Calculated properties

DFT-PBE run on GaAgRe2 [P4/mmm, tetragonal] (remark: doubtful: it includes the strain energy of another functional's geometry) finished: formation energy = 0.67 eV atom⁻¹